First-principles data

SmPS4 (I41/acd); r2SCAN; average frequency weighted by the Sm partial VDOS: 99 cm-1; average frequency weighted by the P partial VDOS: 419 cm-1; average frequency weighted by the S partial VDOS: 246 cm-1
Ga4CdP4S (R3m); r2SCAN; k²_max (thickness-shear mode): 0.0 %; highest e_31,f under substrate clamping: 0.06 C m⁻²; maximum thin-film energy harvesting figure of merit: 0 GPa